crystal; space group; method; c44 [GPa]; Poisson's ratio (Voigt–Reuss–Hill average); aggregate compressional wave velocity V_P [km s⁻¹]; polycrystalline transverse sound velocity [km s⁻¹]; elastic Debye temperature θ_D [K]
BAlAsN; P3m1; PET-OMat-S (machine-learned potential); 65.42; 0.217; 7.985; 4.798; 677.5